First-principles data

Task: estimate the HISS result for HfZrTi2S4Se4 (space group C2/m) (at 2 GPa).
Answer: theoretical band gap 0.7 eV